Föppl-structure dilithium peroxide, temperature: 300, mass of: Li, mass: 1.0; Boltzmann equation in r²SCAN, with Li's mass set to 1; r2SCAN Boltzmann-transport lattice thermal conductivity κ_lat at 300 K, averaged over x, y and z, with the mass of one element artificially changed: 27.42 W m-1 K-1; phonon thermal conductivity κ_ph in the highest-κ direction at 300 K, from the Boltzmann equation with r2SCAN and a modified mass for one element: 30.73 W m-1 K-1; lowest directional κ_L at 300 K (r2SCAN, phonon BTE, mass of one element altered): 20.78 W m-1 K-1; lattice thermal conductivity anisotropy κ_max/κ_min at 300 K with one element's mass changed (BTE, r2SCAN): 1.48; isotopically pure average lattice thermal conductivity at 300 K (r2SCAN, BTE, one element's mass changed): 27.63 W m-1 K-1; average frequency-normalised phonon broadening at 300 K from Boltzmann transport in r2SCAN with a modified mass for one element: 2.02 %
MgZn3Se4 (space group P-43m), temperature: 300, mass of: Zn, mass: 112.4; Boltzmann equation in r²SCAN+rVV10, with Zn's mass set to 112.4; r2SCAN Boltzmann-transport lattice thermal conductivity κ_lat at 300 K, averaged over x, y and z, with the mass of one element artificially changed: 8.87 W m-1 K-1; phonon thermal conductivity κ_ph in the highest-κ direction at 300 K, from the Boltzmann equation with r2SCAN and a modified mass for one element: 8.87 W m-1 K-1; lowest directional κ_L at 300 K (r2SCAN, phonon BTE, mass of one element altered): 8.87 W m-1 K-1; lattice thermal conductivity anisotropy κ_max/κ_min at 300 K with one element's mass changed (BTE, r2SCAN): 1.00; isotopically pure average lattice thermal conductivity at 300 K (r2SCAN, BTE, one element's mass changed): 9.22 W m-1 K-1; average frequency-normalised phonon broadening at 300 K from Boltzmann transport in r2SCAN with a modified mass for one element: 1.20 %
La3GdO (space group Pm-3m), temperature: 300, mass of: O, mass: 64.0; Boltzmann equation in r²SCAN, with O's mass set to 64 (remark: without scattering by electrons or spins; metallic, and in good metals electrons carry most of the heat; the lattice part leaves out scattering by electrons, so may be too high); r2SCAN Boltzmann-transport lattice thermal conductivity κ_lat at 300 K, averaged over x, y and z, with the mass of one element artificially changed: 4.90 W m-1 K-1; phonon thermal conductivity κ_ph in the highest-κ direction at 300 K, from the Boltzmann equation with r2SCAN and a modified mass for one element: 4.90 W m-1 K-1; lowest directional κ_L at 300 K (r2SCAN, phonon BTE, mass of one element altered): 4.90 W m-1 K-1; lattice thermal conductivity anisotropy κ_max/κ_min at 300 K with one element's mass changed (BTE, r2SCAN): 1.00; isotopically pure average lattice thermal conductivity at 300 K (r2SCAN, BTE, one element's mass changed): 4.95 W m-1 K-1; r2SCAN phonon thermal conductivity in the a direction at 300 K from Boltzmann transport theory with one element's mass artificially altered: 4.90 W m-1 K-1
NdHfSbO6 (space group P312, #149), temperature: 300, grain: 20, mass of: Nd, mass: 45.0; Boltzmann equation in r²SCAN, with Nd's mass set to 45; r2SCAN Boltzmann-transport lattice thermal conductivity κ_lat at 300 K, averaged over x, y and z, with the mass of one element artificially changed: 7.87 W m-1 K-1; phonon thermal conductivity κ_ph in the highest-κ direction at 300 K, from the Boltzmann equation with r2SCAN and a modified mass for one element: 8.80 W m-1 K-1; lowest directional κ_L at 300 K (r2SCAN, phonon BTE, mass of one element altered): 6.02 W m-1 K-1; lattice thermal conductivity anisotropy κ_max/κ_min at 300 K with one element's mass changed (BTE, r2SCAN): 1.46; isotopically pure average lattice thermal conductivity at 300 K (r2SCAN, BTE, one element's mass changed): 7.91 W m-1 K-1; average frequency-normalised phonon broadening at 300 K from Boltzmann transport in r2SCAN with a modified mass for one element: 1.41 %
chalcopyrite zinc silicon diphosphide (space group I-42d, #122), temperature: 300, mass of: Zn, mass: 9.0; Boltzmann equation in r²SCAN, with Zn's mass set to 9; r2SCAN Boltzmann-transport lattice thermal conductivity κ_lat at 300 K, averaged over x, y and z, with the mass of one element artificially changed: 89.43 W m-1 K-1; phonon thermal conductivity κ_ph in the highest-κ direction at 300 K, from the Boltzmann equation with r2SCAN and a modified mass for one element: 93.87 W m-1 K-1; lowest directional κ_L at 300 K (r2SCAN, phonon BTE, mass of one element altered): 87.21 W m-1 K-1; lattice thermal conductivity anisotropy κ_max/κ_min at 300 K with one element's mass changed (BTE, r2SCAN): 1.08; isotopically pure average lattice thermal conductivity at 300 K (r2SCAN, BTE, one element's mass changed): 91.09 W m-1 K-1; average frequency-normalised phonon broadening at 300 K from Boltzmann transport in r2SCAN with a modified mass for one element: 0.32 %
Tl2HgSnTe4 (space group I-42m), temperature: 300, mass of: Tl, mass: 85.5; Boltzmann equation in r²SCAN+rVV10, with Tl's mass set to 85.5; r2SCAN Boltzmann-transport lattice thermal conductivity κ_lat at 300 K, averaged over x, y and z, with the mass of one element artificially changed: 0.39 W m-1 K-1; phonon thermal conductivity κ_ph in the highest-κ direction at 300 K, from the Boltzmann equation with r2SCAN and a modified mass for one element: 0.53 W m-1 K-1; lowest directional κ_L at 300 K (r2SCAN, phonon BTE, mass of one element altered): 0.32 W m-1 K-1; lattice thermal conductivity anisotropy κ_max/κ_min at 300 K with one element's mass changed (BTE, r2SCAN): 1.67; isotopically pure average lattice thermal conductivity at 300 K (r2SCAN, BTE, one element's mass changed): 0.39 W m-1 K-1; average frequency-normalised phonon broadening at 300 K from Boltzmann transport in r2SCAN with a modified mass for one element: 7.42 %
LiYF4 (space group I41/a), temperature: 300, grain: 20, mass of: Li, mass: 1.0; Boltzmann equation in r²SCAN, with Li's mass set to 1; r2SCAN Boltzmann-transport lattice thermal conductivity κ_lat at 300 K, averaged over x, y and z, with the mass of one element artificially changed: 6.44 W m-1 K-1; phonon thermal conductivity κ_ph in the highest-κ direction at 300 K, from the Boltzmann equation with r2SCAN and a modified mass for one element: 7.45 W m-1 K-1; lowest directional κ_L at 300 K (r2SCAN, phonon BTE, mass of one element altered): 5.93 W m-1 K-1; lattice thermal conductivity anisotropy κ_max/κ_min at 300 K with one element's mass changed (BTE, r2SCAN): 1.25; isotopically pure average lattice thermal conductivity at 300 K (r2SCAN, BTE, one element's mass changed): 6.44 W m-1 K-1; average frequency-normalised phonon broadening at 300 K from Boltzmann transport in r2SCAN with a modified mass for one element: 1.78 %
HgZn2Te3 (space group Cc, #9), temperature: 300, grain: 20, mass of: Hg, mass: 24.3; Boltzmann equation in r²SCAN+rVV10, with Hg's mass set to 24.3; r2SCAN Boltzmann-transport lattice thermal conductivity κ_lat at 300 K, averaged over x, y and z, with the mass of one element artificially changed: 5.24 W m-1 K-1; phonon thermal conductivity κ_ph in the highest-κ direction at 300 K, from the Boltzmann equation with r2SCAN and a modified mass for one element: 5.56 W m-1 K-1; lowest directional κ_L at 300 K (r2SCAN, phonon BTE, mass of one element altered): 4.95 W m-1 K-1; lattice thermal conductivity anisotropy κ_max/κ_min at 300 K with one element's mass changed (BTE, r2SCAN): 1.12; isotopically pure average lattice thermal conductivity at 300 K (r2SCAN, BTE, one element's mass changed): 5.30 W m-1 K-1; average frequency-normalised phonon broadening at 300 K from Boltzmann transport in r2SCAN with a modified mass for one element: 1.93 %
CdMnAl4S8 (space group P-4, #81), temperature: 300, mass of: Cd, mass: 65.4; Boltzmann equation in r²SCAN+rVV10, with Cd's mass set to 65.4 (remark: without scattering by spins); r2SCAN Boltzmann-transport lattice thermal conductivity κ_lat at 300 K, averaged over x, y and z, with the mass of one element artificially changed: 7.87 W m-1 K-1; phonon thermal conductivity κ_ph in the highest-κ direction at 300 K, from the Boltzmann equation with r2SCAN and a modified mass for one element: 7.92 W m-1 K-1; lowest directional κ_L at 300 K (r2SCAN, phonon BTE, mass of one element altered): 7.84 W m-1 K-1; lattice thermal conductivity anisotropy κ_max/κ_min at 300 K with one element's mass changed (BTE, r2SCAN): 1.01; isotopically pure average lattice thermal conductivity at 300 K (r2SCAN, BTE, one element's mass changed): 7.95 W m-1 K-1; r2SCAN phonon thermal conductivity in the a direction at 300 K from Boltzmann transport theory with one element's mass artificially altered: 7.84 W m-1 K-1
chalcopyrite BeSnAs2 (space group I-42d), temperature: 300, mass of: Be, mass: 70.0; Boltzmann equation in r²SCAN+rVV10, with Be's mass set to 70; r2SCAN Boltzmann-transport lattice thermal conductivity κ_lat at 300 K, averaged over x, y and z, with the mass of one element artificially changed: 20.81 W m-1 K-1; phonon thermal conductivity κ_ph in the highest-κ direction at 300 K, from the Boltzmann equation with r2SCAN and a modified mass for one element: 21.34 W m-1 K-1; lowest directional κ_L at 300 K (r2SCAN, phonon BTE, mass of one element altered): 19.76 W m-1 K-1; lattice thermal conductivity anisotropy κ_max/κ_min at 300 K with one element's mass changed (BTE, r2SCAN): 1.08; isotopically pure average lattice thermal conductivity at 300 K (r2SCAN, BTE, one element's mass changed): 21.27 W m-1 K-1; average frequency-normalised phonon broadening at 300 K from Boltzmann transport in r2SCAN with a modified mass for one element: 0.52 %
stannite-type CuZn2InS4, temperature: 300, mass of: Zn, mass: 18.5; Boltzmann equation in r²SCAN, with Zn's mass set to 18.5; r2SCAN Boltzmann-transport lattice thermal conductivity κ_lat at 300 K, averaged over x, y and z, with the mass of one element artificially changed: 12.27 W m-1 K-1; phonon thermal conductivity κ_ph in the highest-κ direction at 300 K, from the Boltzmann equation with r2SCAN and a modified mass for one element: 13.19 W m-1 K-1; lowest directional κ_L at 300 K (r2SCAN, phonon BTE, mass of one element altered): 10.44 W m-1 K-1; lattice thermal conductivity anisotropy κ_max/κ_min at 300 K with one element's mass changed (BTE, r2SCAN): 1.26; isotopically pure average lattice thermal conductivity at 300 K (r2SCAN, BTE, one element's mass changed): 12.39 W m-1 K-1; average frequency-normalised phonon broadening at 300 K from Boltzmann transport in r2SCAN with a modified mass for one element: 1.64 %
dolomite calcium magnesium dicarbonate, temperature: 300, mass of: Ca, mass: 87.6; Boltzmann equation in r²SCAN, with Ca's mass set to 87.6; r2SCAN Boltzmann-transport lattice thermal conductivity κ_lat at 300 K, averaged over x, y and z, with the mass of one element artificially changed: 5.78 W m-1 K-1; phonon thermal conductivity κ_ph in the highest-κ direction at 300 K, from the Boltzmann equation with r2SCAN and a modified mass for one element: 6.17 W m-1 K-1; lowest directional κ_L at 300 K (r2SCAN, phonon BTE, mass of one element altered): 4.99 W m-1 K-1; lattice thermal conductivity anisotropy κ_max/κ_min at 300 K with one element's mass changed (BTE, r2SCAN): 1.24; isotopically pure average lattice thermal conductivity at 300 K (r2SCAN, BTE, one element's mass changed): 5.83 W m-1 K-1; average frequency-normalised phonon broadening at 300 K from Boltzmann transport in r2SCAN with a modified mass for one element: 2.01 %
MgCd2ZnTe4 (space group I-4), temperature: 300, mass of: Cd, mass: 24.3; Boltzmann equation in r²SCAN+rVV10, with Cd's mass set to 24.3; r2SCAN Boltzmann-transport lattice thermal conductivity κ_lat at 300 K, averaged over x, y and z, with the mass of one element artificially changed: 8.27 W m-1 K-1; phonon thermal conductivity κ_ph in the highest-κ direction at 300 K, from the Boltzmann equation with r2SCAN and a modified mass for one element: 8.43 W m-1 K-1; lowest directional κ_L at 300 K (r2SCAN, phonon BTE, mass of one element altered): 7.95 W m-1 K-1; lattice thermal conductivity anisotropy κ_max/κ_min at 300 K with one element's mass changed (BTE, r2SCAN): 1.06; isotopically pure average lattice thermal conductivity at 300 K (r2SCAN, BTE, one element's mass changed): 8.48 W m-1 K-1; average frequency-normalised phonon broadening at 300 K from Boltzmann transport in r2SCAN with a modified mass for one element: 1.42 %
KInTe2 (space group I4/mcm, #140), temperature: 300, mass of: K, mass: 85.5; Boltzmann equation in r²SCAN+rVV10, with K's mass set to 85.5; r2SCAN Boltzmann-transport lattice thermal conductivity κ_lat at 300 K, averaged over x, y and z, with the mass of one element artificially changed: 1.36 W m-1 K-1; phonon thermal conductivity κ_ph in the highest-κ direction at 300 K, from the Boltzmann equation with r2SCAN and a modified mass for one element: 2.26 W m-1 K-1; lowest directional κ_L at 300 K (r2SCAN, phonon BTE, mass of one element altered): 0.91 W m-1 K-1; lattice thermal conductivity anisotropy κ_max/κ_min at 300 K with one element's mass changed (BTE, r2SCAN): 2.47; isotopically pure average lattice thermal conductivity at 300 K (r2SCAN, BTE, one element's mass changed): 1.37 W m-1 K-1; average frequency-normalised phonon broadening at 300 K from Boltzmann transport in r2SCAN with a modified mass for one element: 2.10 %
MgInGaTe4 (space group I-4, #82), temperature: 300, mass of: Mg, mass: 114.8; Boltzmann equation in r²SCAN, with Mg's mass set to 114.8; r2SCAN Boltzmann-transport lattice thermal conductivity κ_lat at 300 K, averaged over x, y and z, with the mass of one element artificially changed: 3.19 W m-1 K-1; phonon thermal conductivity κ_ph in the highest-κ direction at 300 K, from the Boltzmann equation with r2SCAN and a modified mass for one element: 3.33 W m-1 K-1; lowest directional κ_L at 300 K (r2SCAN, phonon BTE, mass of one element altered): 3.12 W m-1 K-1; lattice thermal conductivity anisotropy κ_max/κ_min at 300 K with one element's mass changed (BTE, r2SCAN): 1.07; isotopically pure average lattice thermal conductivity at 300 K (r2SCAN, BTE, one element's mass changed): 3.25 W m-1 K-1; average frequency-normalised phonon broadening at 300 K from Boltzmann transport in r2SCAN with a modified mass for one element: 1.00 %
LuAlO3 (space group Pnma), temperature: 300, mass of: O, mass: 4.0; Boltzmann equation in r²SCAN, with O's mass set to 4; r2SCAN Boltzmann-transport lattice thermal conductivity κ_lat at 300 K, averaged over x, y and z, with the mass of one element artificially changed: 21.89 W m-1 K-1; phonon thermal conductivity κ_ph in the highest-κ direction at 300 K, from the Boltzmann equation with r2SCAN and a modified mass for one element: 23.23 W m-1 K-1; lowest directional κ_L at 300 K (r2SCAN, phonon BTE, mass of one element altered): 20.58 W m-1 K-1; lattice thermal conductivity anisotropy κ_max/κ_min at 300 K with one element's mass changed (BTE, r2SCAN): 1.13; isotopically pure average lattice thermal conductivity at 300 K (r2SCAN, BTE, one element's mass changed): 21.93 W m-1 K-1; average frequency-normalised phonon broadening at 300 K from Boltzmann transport in r2SCAN with a modified mass for one element: 1.04 %
ecandrewsite (zinc metatitanate), temperature: 300, mass of: Zn, mass: 24.3; Boltzmann equation in r²SCAN, with Zn's mass set to 24.3; r2SCAN Boltzmann-transport lattice thermal conductivity κ_lat at 300 K, averaged over x, y and z, with the mass of one element artificially changed: 7.36 W m-1 K-1; phonon thermal conductivity κ_ph in the highest-κ direction at 300 K, from the Boltzmann equation with r2SCAN and a modified mass for one element: 7.89 W m-1 K-1; lowest directional κ_L at 300 K (r2SCAN, phonon BTE, mass of one element altered): 6.31 W m-1 K-1; lattice thermal conductivity anisotropy κ_max/κ_min at 300 K with one element's mass changed (BTE, r2SCAN): 1.25; isotopically pure average lattice thermal conductivity at 300 K (r2SCAN, BTE, one element's mass changed): 7.40 W m-1 K-1; average frequency-normalised phonon broadening at 300 K from Boltzmann transport in r2SCAN with a modified mass for one element: 2.73 %
Li2B2S5 (space group Cmcm, #63), temperature: 300, mass of: Li, mass: 85.5; Boltzmann equation in r²SCAN, with Li's mass set to 85.5; r2SCAN Boltzmann-transport lattice thermal conductivity κ_lat at 300 K, averaged over x, y and z, with the mass of one element artificially changed: 1.21 W m-1 K-1; phonon thermal conductivity κ_ph in the highest-κ direction at 300 K, from the Boltzmann equation with r2SCAN and a modified mass for one element: 1.42 W m-1 K-1; lowest directional κ_L at 300 K (r2SCAN, phonon BTE, mass of one element altered): 0.99 W m-1 K-1; lattice thermal conductivity anisotropy κ_max/κ_min at 300 K with one element's mass changed (BTE, r2SCAN): 1.43; isotopically pure average lattice thermal conductivity at 300 K (r2SCAN, BTE, one element's mass changed): 1.25 W m-1 K-1; average frequency-normalised phonon broadening at 300 K from Boltzmann transport in r2SCAN with a modified mass for one element: 5.10 %
CuBe2GaSe4 (space group I-42m, #121), temperature: 300, mass of: Be, mass: 65.4; Boltzmann equation in r²SCAN, with Be's mass set to 65.4; r2SCAN Boltzmann-transport lattice thermal conductivity κ_lat at 300 K, averaged over x, y and z, with the mass of one element artificially changed: 13.09 W m-1 K-1; phonon thermal conductivity κ_ph in the highest-κ direction at 300 K, from the Boltzmann equation with r2SCAN and a modified mass for one element: 13.42 W m-1 K-1; lowest directional κ_L at 300 K (r2SCAN, phonon BTE, mass of one element altered): 12.44 W m-1 K-1; lattice thermal conductivity anisotropy κ_max/κ_min at 300 K with one element's mass changed (BTE, r2SCAN): 1.08; isotopically pure average lattice thermal conductivity at 300 K (r2SCAN, BTE, one element's mass changed): 13.34 W m-1 K-1; average frequency-normalised phonon broadening at 300 K from Boltzmann transport in r2SCAN with a modified mass for one element: 0.83 %
SrW4O12 (space group Im-3m, #229), temperature: 300, grain: 20, mass of: Sr, mass: 1.0; Boltzmann equation in r²SCAN, with Sr's mass set to 1 (remark: without scattering by electrons; metallic, and in good metals electrons carry most of the heat; the lattice part leaves out scattering by electrons, so may be too high); r2SCAN Boltzmann-transport lattice thermal conductivity κ_lat at 300 K, averaged over x, y and z, with the mass of one element artificially changed: 28.91 W m-1 K-1; phonon thermal conductivity κ_ph in the highest-κ direction at 300 K, from the Boltzmann equation with r2SCAN and a modified mass for one element: 28.91 W m-1 K-1; lowest directional κ_L at 300 K (r2SCAN, phonon BTE, mass of one element altered): 28.91 W m-1 K-1; lattice thermal conductivity anisotropy κ_max/κ_min at 300 K with one element's mass changed (BTE, r2SCAN): 1.00; isotopically pure average lattice thermal conductivity at 300 K (r2SCAN, BTE, one element's mass changed): 29.07 W m-1 K-1; r2SCAN phonon thermal conductivity in the a direction at 300 K from Boltzmann transport theory with one element's mass artificially altered: 28.91 W m-1 K-1
BeZnSi2As4 (space group I-4, #82), temperature: 300, mass of: As, mass: 31.0; Boltzmann equation in r²SCAN, with As's mass set to 31; r2SCAN Boltzmann-transport lattice thermal conductivity κ_lat at 300 K, averaged over x, y and z, with the mass of one element artificially changed: 31.26 W m-1 K-1; phonon thermal conductivity κ_ph in the highest-κ direction at 300 K, from the Boltzmann equation with r2SCAN and a modified mass for one element: 32.29 W m-1 K-1; lowest directional κ_L at 300 K (r2SCAN, phonon BTE, mass of one element altered): 29.22 W m-1 K-1; lattice thermal conductivity anisotropy κ_max/κ_min at 300 K with one element's mass changed (BTE, r2SCAN): 1.11; isotopically pure average lattice thermal conductivity at 300 K (r2SCAN, BTE, one element's mass changed): 33.20 W m-1 K-1; average frequency-normalised phonon broadening at 300 K from Boltzmann transport in r2SCAN with a modified mass for one element: 0.40 %
SrSiTeO6 (space group P312, #149), temperature: 300, mass of: Sr, mass: 10.0; Boltzmann equation in r²SCAN, with Sr's mass set to 10; r2SCAN Boltzmann-transport lattice thermal conductivity κ_lat at 300 K, averaged over x, y and z, with the mass of one element artificially changed: 17.05 W m-1 K-1; phonon thermal conductivity κ_ph in the highest-κ direction at 300 K, from the Boltzmann equation with r2SCAN and a modified mass for one element: 21.98 W m-1 K-1; lowest directional κ_L at 300 K (r2SCAN, phonon BTE, mass of one element altered): 7.19 W m-1 K-1; lattice thermal conductivity anisotropy κ_max/κ_min at 300 K with one element's mass changed (BTE, r2SCAN): 3.06; isotopically pure average lattice thermal conductivity at 300 K (r2SCAN, BTE, one element's mass changed): 17.39 W m-1 K-1; average frequency-normalised phonon broadening at 300 K from Boltzmann transport in r2SCAN with a modified mass for one element: 1.09 %
BaTa2O6 (space group Cmcm), temperature: 300, mass of: Ta, mass: 92.9; Boltzmann equation in r²SCAN, with Ta's mass set to 92.9; r2SCAN Boltzmann-transport lattice thermal conductivity κ_lat at 300 K, averaged over x, y and z, with the mass of one element artificially changed: 2.75 W m-1 K-1; phonon thermal conductivity κ_ph in the highest-κ direction at 300 K, from the Boltzmann equation with r2SCAN and a modified mass for one element: 4.83 W m-1 K-1; lowest directional κ_L at 300 K (r2SCAN, phonon BTE, mass of one element altered): 1.70 W m-1 K-1; lattice thermal conductivity anisotropy κ_max/κ_min at 300 K with one element's mass changed (BTE, r2SCAN): 2.85; isotopically pure average lattice thermal conductivity at 300 K (r2SCAN, BTE, one element's mass changed): 2.76 W m-1 K-1; average frequency-normalised phonon broadening at 300 K from Boltzmann transport in r2SCAN with a modified mass for one element: 3.63 %
beta-hafnium molybdate (space group C2/c, #15), temperature: 300, mass of: Hf, mass: 45.0; Boltzmann equation in r²SCAN, with Hf's mass set to 45; r2SCAN Boltzmann-transport lattice thermal conductivity κ_lat at 300 K, averaged over x, y and z, with the mass of one element artificially changed: 2.58 W m-1 K-1; phonon thermal conductivity κ_ph in the highest-κ direction at 300 K, from the Boltzmann equation with r2SCAN and a modified mass for one element: 3.10 W m-1 K-1; lowest directional κ_L at 300 K (r2SCAN, phonon BTE, mass of one element altered): 2.04 W m-1 K-1; lattice thermal conductivity anisotropy κ_max/κ_min at 300 K with one element's mass changed (BTE, r2SCAN): 1.52; isotopically pure average lattice thermal conductivity at 300 K (r2SCAN, BTE, one element's mass changed): 2.60 W m-1 K-1; average frequency-normalised phonon broadening at 300 K from Boltzmann transport in r2SCAN with a modified mass for one element: 2.68 %